DFT results

Compound; Symmetry; Case; Functional; Remark; Result
Pb3CdSeTe3; Cm; -; BEEF-vdW; doubtful: it includes the strain energy of another functional's geometry; formation energy per atom -0.41 eV/atom
Mg8Rh2Au; C2/m; (001) surface plane, 12.4 Å film; DFT-HSE06; -; E_vac − E_F 2.97 eV
RuIr5Ga4; P4/mmm; (101) surface, 11.2 Å film; DFT-r2SCAN; -; calculated band gap 0.00 eV
HfTi2Se; Cmcm; -; MS-PBEl; -; D(E) averaged from about 0.2 eV below to about 0.2 eV above E_F 0.671 states/eV per atom
CaB4O7; Pmn21; Cd substituting for B (site 2 of 2), 1 in 16; TPSSh; -; "calculated maximum gap around the Fermi energy 4.710 eV; calculated highest occupied to lowest unoccupied eigenvalue gap 1.423 eV; total magnetization of the cell 1 μ_B; highest spin magnetic moment among all atomic sites 0.566 μ_B"
Ta2VMo3; P4/mmm; (101) surface plane, 9.0 Å film; DFT (LDA); -; D(E) averaged from about 0.2 eV below to about 0.2 eV above E_F 0.870 states/eV per atom
MnSb2S4; P-1; Br substituting for S (site 2 of 4), 1 in 16; SevenNet-l3i5 (machine-learned potential); "not the ground state; doubtful: it includes the strain energy of another functional's geometry"; ΔE_sub -0.05 eV
ThCo2P2; P4/nmm; substitutional Bi impurity at the P site (4-fold site), 1 in 12; DFT-r2SCAN; -; "unit cell dimension a 4.082 Å; lattice constant c 9.117 Å; mean dopant-site bond length (CN = 4) 2.469 Å; relative change in volume per atom 3.491 %"